First-principles data

crystal & case & theory & remark & segregation energy relative to a substitutional site in bulk TiSi2 (negative = favorable segregation) [eV] \\
\hline
Mn_Ti at the (131) twin boundary in C54 TiSi2 & substituting for Ti 1.3 Å from the boundary plane, one solute atom per 0.73 nm², with a the shortest axis and c the longest & r²SCAN & not checked against measurements & 0.01 \\